First-principles data

HSE06 ΔSCF on r²SCAN+rVV10 geometries run on silanol-terminated SiO₂ (α-cristobalite, (101) face) with 4.9 single ≡Si–OH sites per nm², C atom (in C10H10O3Y; bonded to H, 2 C and Y; C-C 1.41 to 1.42 Å, C-Y 2.61 Å; one of 7 alike) of the adsorbed product of the step O-Y(C5H5)2* + O3 → O-Y(C5H5)(C5H5O3)* (earlier: YCp3 binds at O-H and loses Cp as CpH), adsorbed at a surface density of 0.61 × 10¹⁴ per cm² (remark: not checked against measurements; the product may have lower forms) finished: core-level C 1s binding-energy shift (relative to C bonded to H, 2 C and Y in gaseous YCp3) = -0.11 eV
r²SCAN+rVV10 on rescaled r²SCAN geometries run on Ni₃Al (Pm3̄m, cubic), Pᵢ diffusion, via a kick-out step in which P replaces a lattice Ni atom (remark: not checked against measurements; run without spin, though r2SCAN would give the crystal moments) finished: classical energy barrier to three-dimensional migration (no ZPE) = 1.75 eV, activation energy for three-dimensional migration including r2SCAN zero-point energy = 1.70 eV
PW6B95-D3(BJ)//ωB97X-D3(BJ) run on gas-phase abstraction Cu(P(CH3)3)(acac) + NH2 → Cu(P(CH2)(CH3)2)(acac) + NH3, acac: acetylacetonate (remark: the same calculation in ωB97M-V missed its lab check on activation energies) finished: activation enthalpy at 298 K relative to the separated reactants on the doublet surface = -26.7 kJ mol⁻¹
r²SCAN+rVV10 run on free-standing 1T-PtSe₂ monolayer with Hf at the Pt site (remark: such values missed their lab check) finished: (0/+) charge transition level above the VBM = -0.17 eV, (0/+) charge transition level below the CBM = 1.74 eV, position of the +1/0 defect transition level relative to E_vac = -6.12 eV, (−/0) charge transition level above the VBM = 1.87 eV, (−/0) charge transition level below the CBM = -0.29 eV, position of the 0/-1 defect transition level relative to E_vac = -4.08 eV
harmonic transition-state theory on optB88-vdW//rev-vdW-DF2 run on the reaction Ni(CH3C(CH2)CH3)Cl* → NiCl* + CH3C(CH2)CH3* on Al-terminated NiAl(100) (remark: the same calculation in rev-vdW-DF2 missed its lab check on barriers; a bond is so stretched that an adsorbate may be little more than its pieces; the barrier may be too low, as DFT didn't follow the whole path) finished: log10 k_f(200 °C) in s⁻¹ = 6.7, log10 k_f(300 °C) in s⁻¹ = 7.9, log10 k_f(400 °C) in s⁻¹ = 8.6
harmonic transition-state theory on optB88-vdW//rev-vdW-DF2 run on reaction Rh(CH2CHCHCH)(Cp)* → Rh(Cp)* + CH2CHCHCH* on Rh(100) (remark: the same calculation in rev-vdW-DF2 missed its lab check on barriers; the barrier may be too low, as DFT didn't follow the whole path) finished: log10 of the backward rate constant in site⁻¹ s⁻¹ at 300 °C and unit coverages = 3.3
LAK on r²SCAN geometries run on amorphous InGaZnO₄ quenched at 3 K/ps, O atom (bonded to 1 Ga and 3 Zn at 1.87 to 2.05 Å), quenched structure 6, no defects (remark: such values missed their lab check; a learned potential made the glass) finished: C_Q(¹⁷O) = -2.76 MHz
GGA-PBEsol run on S substituting for Cu at the (112)[1-10] symmetric tilt grain boundary in θ-CuAl2, 1.21 solute atoms per nm² (remark: not checked against measurements; may include another fault beside the boundary; a lower structure may exist) finished: segregation energy relative to the equivalent site in bulk CuAl₂ (negative if bound), most stable site = -1.15 eV
HSE run on HfZrO₄ (Cmmm, orthorhombic), bromine at the oxygen position, Wyckoff site 4g with 1 Hf and 2 Zr neighbors at an average distance of 2.10 Å (remark: a lower state may be missing; a charge may not be stable; the host's gap may be too narrow; this method missed its lab check) finished: (0/+) charge transition level below the CBM = 0.39 eV, (−/0) charge transition level below the CBM = 0.36 eV
r²SCAN run on a-InGaZnO (In:Ga:Zn = 3:2:1), H atom (neighbours In at 1.93 Å (which has 5 O), In at 2.22 Å (5 O), In at 2.23 Å (5 O); nearest O at 2.61 and 2.66 Å) at an O vacancy holding one H (charge +1; as H on metal; the missing O was bonded to 3 In and 1 Ga; nearest metals In at 2.1 Å, In at 2.3 Å, In at 2.3 Å, Ga at 2.4 Å and Ga at 3.7 Å) (remark: such values missed their lab check, which had only other elements; a learned potential made the glass) finished: ²H NMR quadrupolar coupling parameter C_Q = 0.020 MHz, quadrupole asymmetry parameter η = 0.48
r²SCAN run on wurtzite GaN (P63mc), Fe on Ga's site next to interstitial Li, charge 0, Cs symmetry, atom: the defect's Li, with 3 N, 5 Ga and 1 Fe as neighbours finished: Einstein wavenumber ν̃_E in the stiffest direction with the remaining atoms held fixed = 678 cm^-1, Einstein-oscillator wavenumber ν̃_E for one atom vibrating along its second-stiffest axis in an otherwise rigid lattice = 536 cm^-1, Einstein wavenumber along the softest principal axis (all other atoms fixed) = 459 cm^-1
r²SCAN run on cubic Y₂O₃, vacancy–aluminum complex (V_O–Al_Y), Y site (6 × O, 2.25–2.33 Å), q = -2 (remark: such values missed their lab check) finished: mean initial-state O 1s binding energy shift of 2 atoms at 3.7 Å from the defect centre, relative to the pristine crystal = -0.35 eV, initial-state O 1s BE shift vs. pristine bulk (one atom, 4.7 Å from defect center) = -0.54 eV, initial-state O 1s BE shift vs. pristine bulk (one atom, 5.7 Å from defect center) = -0.60 eV
LAK ΔSCF on r²SCAN geometries run on amorphous In-Ga oxide (In:Ga = 1:1), O atom (neighbours Ga at 1.91 Å (which has 5 O), Ga at 1.93 Å (5 O), In at 2.31 Å (5 O), In at 2.50 Å (6 O); 2.71 Å from the defect) at interstitial H (charge -1; as H on metal; nearest metals In at 1.8 Å, In at 2.1 Å, Ga at 2.7 Å, In at 3.2 Å and Ga at 3.4 Å) (remark: not checked against measurements; a learned potential made the glass; usually not the lowest form at this charge; includes a lasting rearrangement of the glass; without the cell's charged background, about 0.2 eV higher per unit of positive charge) finished: ΔBE(O 1s) relative to the O mean in the defect-free film = -0.07 eV
harmonic transition-state theory on RPBE//rev-vdW-DF2 run on the reaction CoCp(CO)2* → Co(cyclo[CCHCHCHCH])(CO)2* + H* on Si-terminated CoSi2(111) precovered with 2.7 N(CH3)2 per nm², 1.49 nm² cell (remark: may be too fast, as any rise to the separated fragments isn't counted; the reactant is unbound in this method, so this means little) finished: log10 k_f(200 °C) in s⁻¹ = -0.2, log10 k_f(300 °C) in s⁻¹ = 2.0, log10 k_f(400 °C) in s⁻¹ = 3.6
HSE run on an O vacancy near the interface of SiO2 on Si3N4 (model 2), 3.2 Å into the amorphous SiO2 from interface 1, at a site bonded to 2 Si (remark: one site in one model) finished: spin-only total magnetic moment of the supercell, charge state -1 = 1 μ_B, shortest Si···Si separation across the vacancy, charge state -1 = 2.64 Å, Hirshfeld spin population of the most spin-polarized atom, Si, charge state -1 = 0.43 μ_B
r²SCAN run on MoP (P-6m2), free-standing 0.65 nm thick (11-20) film, 4 atomic layers, with 5.6 N atoms/nm² adsorbed in an ordered layer on the top face, 300 K, current along [1-100] (remark: not checked against measurements; magnetic here, unlike the bulk, perhaps spuriously; functionals differ widely on its moments) finished: ballistic-limit G/W = 2.76 G₀/nm, conductance per unit cross-section in the ballistic limit = 0.331 ×10¹⁵ S/m², conductance per unit cross section relative to bulk in the ballistic limit = 0.557, bulk-normalized conductivity (CRTA, same τ as bulk) = 0.214, majority-spin fraction of the ballistic conductance = 65 %, ballistic conductance relative to the clean film along the same crystal direction = 1.08